Simulation summary

compound  space group  case  theory  remark  result
PbSn  R-3m  -  DFT (PBEsol)  -  electronic density of states near the Fermi level (within about 0.2 eV) 0.189 states/eV per atom
IrPt2Al2  P-3m1  at 20 GPa  hybrid DFT (HSE06)  -  electronic density of states near the Fermi level (within about 0.2 eV) 0.185 states/eV per atom
Ti$_{3}$NbRu$_{4}$  Pmmm  -  optPBE-vdW  -  electronic density of states near the Fermi level (within about 0.2 eV) 0.551 states/eV per atom
BaPd$_{2}$Ag$_{4}$  I4/mmm  -  DFT (PBEsol)  -  electronic density of states near the Fermi level (within about 0.2 eV) 0.339 states/eV per atom; G$_{VRH}$ 29.41 GPa; VRH Young's modulus 79.99 GPa; elastic stiffness constant C$_{11}$ 123.0 GPa; elastic stiffness constant C$_{12}$ 101.6 GPa; elastic stiffness constant C$_{13}$ 59.78 GPa
SrZn2Ag3  P6/mmm  -  hybrid DFT (HSE06)  -  electronic density of states near the Fermi level (within about 0.2 eV) 0.272 states/eV per atom
LaYSbTe  R3m  -  DFT (PBEsol)  -  electronic density of states near the Fermi level (within about 0.2 eV) 0.421 states/eV per atom; ⟨v$_{F}$⟩ 6.244 10⁵ m/s; G$_{VRH}$ 33.04 GPa; VRH Young's modulus 84.32 GPa; elastic stiffness constant C$_{11}$ 105.9 GPa; elastic stiffness constant C$_{12}$ 32.47 GPa
CrC2  P6/mmm  -  DFT (PBEsol)  not the ground state  electronic density of states near the Fermi level (within about 0.2 eV) 0.705 states/eV per atom; ⟨v$_{F}$⟩ 2.647 10⁵ m/s; spin polarisation of the electronic states near the Fermi level 34.95 %; highest spin moment of any atom 1.910 μ_B
Cu7Ga  Fm-3m  on the lattice of Cu7Si  WC  doubtful: the k-mesh, or the interpolation on it, may be too coarse  electronic density of states near the Fermi level (within about 0.2 eV) 0.249 states/eV per atom
TiSe  P-6m2  -  PBEsol+SOC  -  electronic density of states near the Fermi level (within about 0.2 eV) 0.215 states/eV per atom; ⟨v$_{F}$⟩ 2.251 10⁵ m/s
TaNb2Si2  P4/mbm  -  AM05  -  electronic density of states near the Fermi level (within about 0.2 eV) 0.617 states/eV per atom
L21 FeCo$_{2}$Ge  -  +2.4% [110] uniaxial strain, lateral dimensions fixed  hybrid DFT (HSE06)  -  electronic density of states near the Fermi level (within about 0.2 eV) 0.121 states/eV per atom; spin polarisation of the electronic states near the Fermi level 97.35 %; highest spin moment of any atom 3.319 μ_B; strain-induced change in total energy 6.871 meV per atom; applied uniaxial stress (σ > 0 for tension) 7.664 GPa
Ca$_{2}$Rh$_{3}$As  R-3m  -  DFT (r2SCAN)  -  electronic density of states near the Fermi level (within about 0.2 eV) 0.482 states/eV per atom; unscreened plasma energy averaged over polarisation directions 3.864 eV; ab-plane unscreened plasma frequency 3.628 eV; unscreened plasma frequency along c 4.296 eV; directionally averaged resistivity–mean free path product 15.96 10⁻¹⁶ Ω m²; resistivity–mean free path product in the basal plane 16.91 10⁻¹⁶ Ω m²
Sc$_{6}$O  P-31m  -4.5% [0001] uniaxial strain, lateral dimensions fixed  r2SCAN+D3(BJ)-ATM  -  electronic density of states near the Fermi level (within about 0.2 eV) 1.295 states/eV per atom; strain-induced change in total energy 18.12 meV per atom; applied uniaxial stress (σ > 0 for tension) -6.586 GPa
ScAuGe  P6$_{3}$mc  -1% uniaxial deformation along [11-20]  DFT (PBEsol)  -  electronic density of states near the Fermi level (within about 0.2 eV) 0.313 states/eV per atom; strain-induced change in total energy 0.713 meV per atom; applied uniaxial stress (σ > 0 for tension) -1.241 GPa
Ba$_{3}$AlO  Pm-3m  -  LAK  -  electronic density of states near the Fermi level (within about 0.2 eV) 0.996 states/eV per atom
TiVGe  P4/nmm  under +2.4% shear between [001] and [110]  hybrid DFT (HSE06)  -  electronic density of states near the Fermi level (within about 0.2 eV) 0.431 states/eV per atom; strain-induced change in total energy 2.666 meV per atom; shear component of the stress tensor 2.403 GPa
NiCuSn$_{4}$  P4/mmm  under +1.2% shear between [110] and [001]  rSCAN  -  electronic density of states near the Fermi level (within about 0.2 eV) 0.342 states/eV per atom
TiHf$_{2}$CN$_{2}$  I4mm  at the lattice parameters of TiNb$_{2}$CN$_{2}$  hybrid DFT (HSE06)  -  electronic density of states near the Fermi level (within about 0.2 eV) 0.233 states/eV per atom
V$_{4}$FeNi  P4/mmm  -  DFT (r2SCAN)  doubtful  electronic density of states near the Fermi level (within about 0.2 eV) 0.695 states/eV per atom; spin polarisation of the electronic states near the Fermi level 9.16 %; highest spin moment of any atom 2.344 μ_B
CuInSn  P4/nmm  -  DFT (r2SCAN)  -  electronic density of states near the Fermi level (within about 0.2 eV) 0.384 states/eV per atom; unscreened plasma energy averaged over polarisation directions 7.257 eV; ab-plane unscreened plasma frequency 7.394 eV; unscreened plasma frequency along c 6.976 eV; directionally averaged resistivity–mean free path product 10.62 10⁻¹⁶ Ω m²; resistivity–mean free path product in the basal plane 10.26 10⁻¹⁶ Ω m²
WAl$_{3}$  P4/mmm  -  DFT (PBEsol)  doubtful  electronic density of states near the Fermi level (within about 0.2 eV) 0.492 states/eV per atom; ⟨v$_{F}$⟩ 5.954 10⁵ m/s
TiS$_{2}$  P4$_{2}$/mnm  P = 6 GPa  DFT (r2SCAN)  -  electronic density of states near the Fermi level (within about 0.2 eV) 0.103 states/eV per atom
ScTiPt$_{2}$  P4/mmm  at the lattice parameters of ScTiNi$_{2}$  v2-sregTM  -  electronic density of states near the Fermi level (within about 0.2 eV) 0.991 states/eV per atom; ⟨v$_{F}$⟩ 4.458 10⁵ m/s
Cu$_{3}$In$_{4}$  R-3m  -  rev-vdW-DF2  -  electronic density of states near the Fermi level (within about 0.2 eV) 0.332 states/eV per atom
HfPb$_{2}$  P4/nmm  at the lattice parameters of HfSb$_{2}$  DFT (PBEsol)  -  electronic density of states near the Fermi level (within about 0.2 eV) 0.627 states/eV per atom
TiRh2Ge2  I4/mmm  +3% biaxial strain in the (001) plane, other dimensions held  hybrid DFT (HSE06)  -  electronic density of states near the Fermi level (within about 0.2 eV) 0.452 states/eV per atom; strain-induced change in total energy 31.81 meV per atom; half-trace of the in-plane stress tensor (compression negative) 9.775 GPa
WMoGeSi3  Amm2  -  r2SCAN+SOC  -  electronic density of states near the Fermi level (within about 0.2 eV) 0.078 states/eV per atom
AgTi$_{4}$  I4/mmm  under +4.5% shear between [100] and [001]  HISS  -  electronic density of states near the Fermi level (within about 0.2 eV) 0.795 states/eV per atom; strain-induced change in total energy 11.31 meV per atom; shear component of the stress tensor 4.636 GPa
CaMgAu$_{2}$Sn  I-4m2  -  OFR2  -  electronic density of states near the Fermi level (within about 0.2 eV) 0.533 states/eV per atom
Au3In4  R-3m  -  DFT (r2SCAN)  -  electronic density of states near the Fermi level (within about 0.2 eV) 0.346 states/eV per atom
Hf$_{2}$Pb  Cmcm  -  DFT (r2SCAN)  -  electronic density of states near the Fermi level (within about 0.2 eV) 0.752 states/eV per atom
Rh$_{3}$PtGa$_{2}$  P2/m  under biaxial strain of +2% in the (001) plane  TPSS  -  electronic density of states near the Fermi level (within about 0.2 eV) 0.721 states/eV per atom